When the recoil ejection of HfF from the surface of initially bare monoclinic HfO2(-111), then modified (O replaced by 2 F: 1.5 per nm²) (kick along the outward normal to the group HfF as a whole with ligands that it shared with its neighbours, which has 6 Hf-O and 1 F-Hf bonds to the surface and whose Hf lies 1.93 Å below the highest atom, 1.31 nm² cell at 0 K, one trajectory after a recoil of 25.41 eV, the departing fragment being the kicked atoms with any ligands that hung on them, less any that have broken away) is calculated with r2SCAN molecular dynamics, the restoring force acting on the outgoing fragment, t = 10.3 fs is 5.59 eV/Å, the restoring force acting on the outgoing fragment, t = 21.68 fs is 5.74 eV/Å, the restoring force acting on the outgoing fragment, t = 33.74 fs is 5.57 eV/Å, the restoring force acting on the outgoing fragment, t = 46.84 fs is 5.14 eV/Å, the restoring force acting on the outgoing fragment, t = 59.18 fs is 4.50 eV/Å and the restoring force acting on the outgoing fragment, t = 73.9 fs is 4.45 eV/Å.
We ran r2SCAN molecular dynamics on the recoil ejection of SiO3 from the surface of β-Si3N4(10-10), initially bare, with 2 N replaced by 3 O at 6.0 per nm² (kick along the outward normal to the group SiO3 as a whole with ligands that it shared with its neighbours, which has 1 Si-O and 3 O-Si bonds to the surface and whose Si lies 2.42 Å below the highest atom, 1.32 nm² cell at 0 K, one trajectory after a recoil of 29.67 eV, the departing fragment being the kicked atoms with any ligands that hung on them, less any that have broken away) and found that its restoring force acting on the outgoing fragment, t = 6.35 fs is 11.90 eV/Å, its restoring force acting on the outgoing fragment, t = 13.17 fs is 11.00 eV/Å, its restoring force acting on the outgoing fragment, t = 20.13 fs is 8.94 eV/Å, its restoring force acting on the outgoing fragment, t = 29.11 fs is 7.21 eV/Å, its restoring force acting on the outgoing fragment, t = 39.53 fs is 7.44 eV/Å and its restoring force acting on the outgoing fragment, t = 53.08 fs is 6.80 eV/Å.